DFT results

HSE06 gives a silicon–germanium divacancy (VSi–VGe) in zinc-blende SiGe (F-43m) (an ordered alloy, charge +1, spin 1/2, about Cs symmetry, nucleus: Ge with 4 Si at 2.38 to 2.44 Å, 5.97 Å from the atom with the most spin, mean of 2 alike) (remark: the isotropic part lacks core polarization) an isotropic hyperfine coupling A_iso of the ⁷³Ge nucleus of -9.87 MHz and an anisotropic ⁷³Ge hyperfine coupling constant b (A∥ = a + 2b) of -1.28 MHz.
r²SCAN on HSE06 geometries gives substitutional N (NGe) in diamond-cubic Ge (Fd-3m) (at the measured lattice, charge 0, spin 1/2, about C3v symmetry, nucleus: Ge with 4 Ge at 2.45 to 2.47 Å, 6.35 Å from the atom with the most spin, mean of 6 alike) (remark: probably depends on the cell's size; sensitive to the k-mesh; the isotropic part lacks core polarization) an isotropic hyperfine coupling A_iso of the ⁷³Ge nucleus of -11.8 MHz and an anisotropic ⁷³Ge hyperfine coupling constant b (A∥ = a + 2b) of -0.38 MHz.